With r2SCAN meta-GGA, we obtain for grain-boundary Hf in fcc Cu (Σ17 symmetric tilt, (410) plane, [001] axis) (Cu substitutional site, 1.5 Å off the boundary plane, 1 solute/0.79 nm²) (remark: this method missed its lab check) an energy of the segregated solute minus that of the solute on a substitutional site in bulk Cu of -0.29 eV.